Calculations on O-deficient site (V_O) with added N close to the a-HfO₂/a-In₂O₃ interface (distance from interface 1 into the amorphous In₂O₃: 2.4 Å) with DFT-HSE06 (remark: one site in one model; shallow levels aren't counted; includes a wider rearrangement of the stack) yield a preferred charge state for a Fermi level at the valence band top of amorphous In₂O₃ of 4 e and a q(E_F = E_CBM), a-In₂O₃ of 2 e.